First-principles data

* V_O–2H complex near the interface of a-HfO2 on a-SiO2, 5.5 Å into the amorphous HfO2 from interface 1: HSE06 (remark: one site in one model) net spin moment (charge state 0) 0.00 μB
* C substituting for Si near the interface of nitrided SiO2 with 4H-SiC(11-20), 0.9 Å into the 4H-SiC from interface 1, at a site bonded to 1 C + 2 N + 1 O: HSE06 (remark: one site in one model) net spin moment (charge state -1) 1 μB, length of the C atom's shortest bond, to O (charge state -1) 1.385 Å, intrinsic atomic orbital (IAO) charge of the C atom (charge state -1) 0.27 e, largest Hirshfeld spin of one atom, on C (charge state -1) 0.53 μB
* interstitial O atom in the vicinity of the a-SiO2/a-InGaZnO4 interface, 4.7 Å into the amorphous InGaZnO4 from interface 1, bonded to 1 Ga + 1 In + 1 O at charge +2, bonded to 2 Ga + 2 In at charge -2: HSE06 (remark: one site in one model; its depth differs with its charge) net spin moment (charge state +1) 1 μB, length of the O atom's shortest bond, to O (charge state +1) 1.298 Å, intrinsic atomic orbital (IAO) charge of the O atom (charge state +1) -0.19 e, largest Hirshfeld spin of one atom, on O (charge state +1) 0.49 μB
* lone F atom on monolayer h-BN (free-standing) with an SW (5-7-7-5) defect, the relaxed defect's two sides differ, and one is called the upper, at the transition state for passing through: HSE06-D3(BJ) on r²SCAN+rVV10 geometries (remark: bonds of the sheet break open; the atom heals the defect) net spin moment 1 μB, computed gap between the filled and empty levels at Γ (in a periodic sheet of 72 atoms) 2.72 eV
* interstitial O near the interface of HfO2/SiO2 on Si(001), 2.0 Å into the amorphous SiO2 from interface 2, the first interface of SiO2 with HfO2, bonded to 2 Hf + 1 Si at charge -2: HSE06 (remark: one site in one model; the defect moves or rebonds away from this site) net spin moment (charge state -2) 0.00 μB, length of the O atom's shortest bond, to Si (charge state -2) 1.637 Å, intrinsic atomic orbital (IAO) charge of the O atom (charge state -2) -0.82 e
* Ge vacancy near the interface of HfO2/SiO2 on Si0.5Ge0.5(001) pseudomorphically strained to Si, 1.7 Å into the Si0.5Ge0.5 from interface 1, the upper (001) face of Si0.5Ge0.5 against SiO2, at a site bonded to 4 Si: HSE06 (remark: one site in one model) net spin moment (charge state -2) 0.00 μB, shortest distance across the vacancy, Si-Si (charge state -2) 3.22 Å
* a Si vacancy near the interface of SiO2 on Si0.75Ge0.25(110) strained to Si, 8.7 Å into the Si0.75Ge0.25 from interface 1, at a site bonded to 4 Si: HSE06 (remark: one site in one model) net spin moment (charge state 0) 0.00 μB, shortest distance across the vacancy, Si-Si (charge state 0) 2.87 Å
* near-interface oxygen vacancy in the HfO2/Ga-terminated GaAs(001) stack, 0.4 Å into the amorphous HfO2 from interface 2, the lower cation-terminated (001) face of GaAs against HfO2, at a site bonded to 2 Ga + 1 Hf: HSE06 (remark: one site in one model) net spin moment (charge state -2) 0.00 μB, shortest distance across the vacancy, Ga-Hf (charge state -2) 3.76 Å
* V_Ga close to the interface of Al2O3 on the Ga-terminated (001) face of GaAs, 3.2 Å into the GaAs from interface 1, the upper cation-terminated (001) face of GaAs against Al2O3, at a site bonded to 4 As: HSE06 (remark: one site in one model) net spin moment (charge state -1) 0.00 μB, shortest distance across the vacancy, As-As (charge state -1) 2.55 Å
* O interstitial defect in the vicinity of the orthorhombic Hf0.5Zr0.5O2(100)/a-SiO2 interface, 0.8 Å into the amorphous SiO2 from interface 2, bonded to 1 O + 1 Si at charge +2, bonded to 1 Hf + 2 Si at charge -2: HSE06 (remark: one site in one model) net spin moment (charge state +1) 1 μB, length of the O atom's shortest bond, to O (charge state +1) 1.301 Å, intrinsic atomic orbital (IAO) charge of the O atom (charge state +1) -0.16 e, largest Hirshfeld spin of one atom, on O (charge state +1) 0.59 μB
* missing oxygen atom near the interface of o-Hf0.5Zr0.5O2(100) on a-Al2O3, 0.1 Å into the amorphous Al2O3 from interface 2, at a site bonded to 2 Al + 1 Hf + 1 Zr: HSE06 (remark: one site in one model) net spin moment (charge state -1) 1 μB, shortest distance across the vacancy, Al-Al (charge state -1) 2.92 Å, largest Hirshfeld spin of one atom, on Zr (charge state -1) 0.56 μB